Calculated properties

| compound | space group | system | method | C_Q(¹¹⁵In) [MHz] | Voronoi atomic spin population ρ [electrons] |
|---|---|---|---|---|---|
| InGaZnO4 | P2/m | lithium-hydrogen pair (Li(Zn)–H(i)), Ga and Zn ordered in rows, charge +1, spin 1/2, about C1 symmetry, nucleus: In with 6 O at 2.14 to 2.29 Å and 1 H at 2.41 Å, 4.75 Å from the atom with the most spin | PBEsol on HSE06 geometries | 190 | 0.000 |